{"formula": "SmPdIn", "sg": "P-62m", "xc": "r²SCAN", "formation energy [eV per atom]": -0.9}